Computed values

HCOOH* → HCOO* + H* on EtCp-precovered Ru(10-15) (1.8 EtCp/nm²), slab area 1.69 × 10⁻¹⁴ cm² per cell / optB88-vdW//rev-vdW-DF2 (remark: the same calculation in rev-vdW-DF2 missed its lab check on clean surfaces' barriers; any barrier to entering the layer is left out) / apparent activation barrier, referenced to the gas-phase reactant: -0.91 eV
surface reaction (CH3)2NNH2* → N(CH3)2* + NH2* on Mo(110) precovered with 2.3 (Cp)/nm², slab area 1.75 × 10⁻¹⁴ cm² per cell / optB88-vdW//rev-vdW-DF2 (remark: the same calculation in rev-vdW-DF2 missed its lab check on clean surfaces' barriers; any barrier to entering the layer is left out) / apparent activation barrier, referenced to the gas-phase reactant: -1.03 eV
dissociation of adsorbed Ir(CH2CHCH2)3 into adsorbed Ir(CH2CHCH2)2(CH2CCH2) and H on O-precovered Ir(111) (7.4 O atoms per nm²), slab area 1.61 × 10⁻¹⁴ cm² per cell / RPBE//rev-vdW-DF2 (remark: the barrier may be far too high, as the path may not begin at the reactant's lowest pose; any barrier to entering the layer is left out) / apparent activation barrier, referenced to the gas-phase reactant: 1.27 eV
reaction RhCp(CO)2* → RhCp(CO)* + CO* on Rh(211) precovered with 11.2 H per nm², slab area 1.78 × 10⁻¹⁴ cm² per cell / r2SCAN+rVV10//rev-vdW-DF2 (remark: the same calculation in rev-vdW-DF2 missed its lab check on clean surfaces' barriers; the slab's lower magnetic state isn't used) / apparent activation barrier, referenced to the gas-phase reactant: -4.16 eV / E_TS(covered) − E_TS(clean), both relative to the gas phase: 1.04 eV